| compound | case | functional | remark | minimum adsorbate–surface N–P distance [Å] | minimum adsorbate–surface N–Al distance [Å] | C–H bond distance in the adsorbate [Å] | C–N bond distance in the adsorbate [Å] |
|---|---|---|---|---|---|---|---|
| N(CH3)2 on Al/Rh-terminated RhAl(110) with 5.9 preadsorbed P atoms/nm² | A = 1.01 nm² | rev-vdW-DF2 | the surface itself rearranges | 1.88 | 2.05 | 1.10 | 1.48 |